At the rev-vdW-DF2 level, bond scission NH₃* → NH₂* + H* on Mo(110) bearing 1.1 coadsorbed toluene per nm² (in-plane cell area 1.75 nm²) (remark: this method missed its lab check on clean surfaces' barriers; the clean surface's cell may differ in width) shows a difference in gas-referenced transition-state energy between the covered and clean surfaces (covered − clean) of 0.09 eV.